PbAt2, sheet, two layers, parallel, At over Pb | rev-vdW-DF2 | ionisation energy 6.03 eV